Computed values

Compound & Symmetry & Case & Theory & Remark & Result \\
\hline
ligand-exchange pathway from Al(C$_{2}$H$_{5}$)$_{3}$ + AlH$_{3}$ to AlH(C$_{2}$H$_{5}$)$_{2}$ + AlH$_{2}$(C$_{2}$H$_{5}$) in the gas phase & - & - & transition-state theory with Eckart tunneling on ωB97M-V//ωB97X-D3(BJ) & not checked against measurements; in ωB97M-V at 300 °C it's limited by collisions, so only an upper bound; overstated, as the saddle lies below the reactants; the pair may be trapped as a complex & log10 of the reaction probability per collision (100 °C, high-pressure limit) 0.0; log10 of the reaction probability per collision (200 °C, high-pressure limit) 0.0; log10 of the reaction probability per collision (300 °C, high-pressure limit) -0.1; log10 of the reaction probability per collision (400 °C, high-pressure limit) -0.4 \\
B1 magnesium oxide & - & $\mathrm{V_{Mg}}$-$\mathrm{H_{i}}$ complex, charge +1, spin 1, about Cs symmetry, nucleus: O with 5 Mg at 2.12 to 2.23 Å, 2.96 Å from the atom with the most spin & DD-PBE0 on HSE06 geometries & HSE06, which gave the structure, may spread the hole too far & isotropic ¹⁷O hyperfine coupling a -24.4 MHz; axial ¹⁷O hyperfine coupling b (A∥ = a + 2b) -59.4 MHz; quadrupole coupling eQVzz/h of ¹⁷O -15.3 MHz; net spin on the atom (in its Voronoi cell) 0.804 electrons \\
WO$_{3}$(001) (monoclinic, clean surface) & - & ordered monolayer of the thiol C18H38S (R-SH → RS* + H*, R = octadecyl, H* on a surface anion) & BEEF-vdW on rev-vdW-DF2 geometries & this kind of calculation missed its lab check; at one density or more, protons moved, so the layer isn't quite the equation's product & packing density with the lowest energy per molecule (out of 1.84 and 3.69) 3.69 molecules/nm² \\
one extra Cu atom in 7% F fluorosilicate glass (SiOF) & - & charge -1, Fermi level at mid-gap, mean over cells' lowest sites & r2SCAN meta-GGA & not checked against measurements; the glass is a bond-switching model & solution energy (against bulk Cu) 4.68 eV; solution energy (against a free Cu atom) 0.79 eV \\
low-density amorphous structure of InGaZnO$_{4}$ at 5.24 grams per cubic centimetre & - & O atom (neighbours Ga at 2.00 Å (which has 5 O), Zn at 2.03 Å (5 O), Zn at 2.08 Å (4 O), In at 2.10 Å (4 O); 2.91 Å from the defect) at an O vacancy (charge +2; the missing O was bonded to 1 In, 1 Ga and 1 Zn; nearest metals In at 2.6 Å, Zn at 2.9 Å and Zn at 3.4 Å), 1 eV broadening, energy scale calibrated to ZnO's measured peak & LAK with a full core hole on r2SCAN geometries & not checked against measurements; a learned potential made the glass; includes a lasting rearrangement of the glass & peak cross-section of the O K-edge absorption (1st of 2 peaks) 0.35 Mb; peak cross-section of the O K-edge absorption (2nd of 2 peaks) 0.97 Mb \\
the gas-phase reaction SiMe(OMe)3 → SiMe(OMe)2 + OMe & - & - & ωB97M-V//PBE0-D3(BJ) & not checked against measurements & bond dissociation enthalpy at 298 K 512.7 kJ/mol; Gibbs energy of reaction at 298 K and 1 bar 461 kJ/mol; Gibbs energy of reaction at 500 K and 1 bar 424 kJ/mol; Gibbs energy of reaction at 700 K and 1 bar 387 kJ/mol \\
HfN (hafnium nitride) & No. 225 & $\mathrm{Ru_{Hf}}$, rich limits set by the pure elements or spontaneous vacancies, ignoring other compounds & optB86b-vdW on r2SCAN geometries & not checked against measurements & solution energy (Hf-rich, Ru from bulk Ru) 4.14 eV; solution energy (N-rich, Ru from bulk Ru) 2.48 eV \\
amorphous Si$_{30}$B$_{8}$O$_{72}$ (borosilicate glass, 4 B : 15 Si) & - & reaction B-O + HF → B-F + H-O of one molecule with one B-O bond, at one 1.36 Å bond picked as typical, with the attacked B bonded to 3 O, and the leaving O to 1 B and 1 Si at an angle of 125° to the bond & r2SCAN+rVV10 & this method missed its lab check on reaction energies; the glass is a bond-switching model; the attacked bond doesn't fully break & reaction energy (from the free gas and the empty glass, negative if favourable) -0.47 eV \\
metal-insulator-metal stack (amorphous Al$_{2}$O$_{3}$, TiN(001) electrodes) & - & model's 33 Al atoms bonded to four O in the amorphous Al2O3 in a stack & PBEsol on r2SCAN geometries & atoms' shifts narrowly missed their lab check; one small model of the interface; the stack has a lower, rebuilt form; the shift's zero is unsure by a few tenths of an eV; the frozen core made Al's shifts 12% off in test molecules & mean initial-state Al 2p binding-energy shift (relative to the mean line 3 to 5.5 Å from the metal in the amorphous Al2O3) 0.02 eV; lowest initial-state Al 2p binding-energy shift (relative to the mean line 3 to 5.5 Å from the metal in the amorphous Al2O3) -0.73 eV; highest initial-state Al 2p binding-energy shift (relative to the mean line 3 to 5.5 Å from the metal in the amorphous Al2O3) 0.81 eV \\
HCHO(ads) → CH$_{2}$(ads) + O(ads) on Si-terminated RhSi(011) (MnP type, axes b < a < c) & - & - & rev-vdW-DF2 & this method missed its lab check & activation barrier from the adsorbed reactant 1.20 eV; energy of the transition state relative to the gas-phase reactant -0.43 eV \\
thermal-mode ALD of CoAl, step 1 CoH(PF$_{3}$)$_{4}$, step 2 Al(CH$_{3}$)$_{2}$Cl, step 3 H$_{2}$, on the CoAl(110) growth surface with both Al and Co in the terminating layer & - & doses: 10 Pa for 2 s then 100 Pa for 10 s then 100 Pa for 10 s, with 5 s purges & a mean-field microkinetic model on r2SCAN+rVV10//rev-vdW-DF2 (worse than guessing on published processes) & this model missed its lab check; growth from the precursor alone may be false; the slab's lower magnetic state isn't used; no growth of CoAl, with solid AlP favoured; that may be false, as this functional puts deposition too far uphill; not yet steady & net Al growth per cycle (400 °C) 0.024 atoms/nm²; net Co growth per cycle (400 °C) 0.023 atoms/nm² \\
w-GaN:Dy with Dy at 33.3% of cation sites & - & stress-free, one quasi-random Ga32Dy16N48 cell, lowest unconstrained path found for polarization reversal in 48 formula units & DFT (PBEsol) & not checked against measurements & switching barrier 54.5 meV per formula unit \\